Simulation summary

At the r²SCAN level, F at a vacancy trap on the V sublattice of vanadium(III) nitride in P-6m2 (2 V and 4 N around the fluorine atom) shows a shortest fluorine-vanadium distance of 1.85 Å, a shortest fluorine-nitrogen distance of 2.15 Å and a distance from F to the nearest ideal V lattice site (vacant) of 1.17 Å.